optB88-vdW gives tetragonal CaMgAgGaSe4 (I-4) (remark: doubtful: it includes the strain energy of another functional's geometry) an energy of mixing ΔE_mix (reference states: Mg2AgGaSe4 and Ca2AgGaSe4, both in space group I-42m) of -1.931 meV/atom.